DFT results

Calculations on the transition state of the gas-phase protolysis WCl6 + CH3SH → W(CH3S)Cl5 + HCl (singlet path) with ωB97X-V yield a length of the breaking W–Cl bond of 2.94 Å, a MBO of the breaking W–Cl bond of 0.46, a length of the breaking H–S bond of 1.70 Å, a MBO of the breaking H–S bond of 0.37, a W-S distance (forming bond) of 2.55 Å and a Mayer bond order of the developing tungsten–sulfur bond of 0.83.
Calculations on the transition state of the gas-phase protolysis W(NH2)2Cl4 + NH3 → W(NH2)3Cl3 + HCl (singlet path, step 1 of 2) with ωB97X-D3(BJ) yield a W–Cl separation for the bond that undergoes scission in the reaction of 3.60 Å, a Mayer bond order for the tungsten–chlorine bond that undergoes cleavage in the reaction of 0.19, a H–N separation for the bond that undergoes scission in the reaction of 1.06 Å, a Mayer bond order for the hydrogen–nitrogen bond that undergoes cleavage in the reaction of 0.81, a W–N distance (bond formed in the reaction) of 2.20 Å and a Mayer bond index of the W-N bond that the reaction creates of 0.65.